Simulation summary

compound	system	method	remark	fraction of the band's vibrational character from the assigned motion [%]
α-cristobalite SiO2(101) with 4.9 single silanols per nm²	band of the bend of OH bonded to Si (2 modes per cell) at the reacting site after the step O-MoCl4* + H2O → O-MoCl3(OH)* + HCl (earlier: MoCl5 binds at O-H and loses Cl as HCl), 1.6 nm² cell	r2SCAN+rVV10	the product may have lower forms	56